Calculated properties

[r²SCAN+rVV10] Ti2VMoTe5 (P21/m): magnetic moment = 0.0 Bohr magnetons per atom
[DFT-r2SCAN] YIn(BO3)2 (R-3, No. 148): magnetic moment = 0.0 Bohr magnetons per atom